- α-cristobalite SiO2(101) with 4.9 single silanols per nm², reaction O-SnBr3* + H2O → O-SnBr2(OH)* + HBr (co-reactant's ligand exchange; following O-H* + SnBr4 → O-SnBr3* + HBr; the grafted Sn is bonded to one O of the surface), 1.63 nm² cell: rev-vdW-DF2//r²SCAN+rVV10 (remark: not checked against measurements) E_ads before reaction (negative = bound) -0.86 eV, ΔE_rxn (separated reactants → separated products) 0.55 eV, reaction energy ΔEr before product desorption, referenced to the separated reactants 0.10 eV, volatile by-product desorption energy 0.45 eV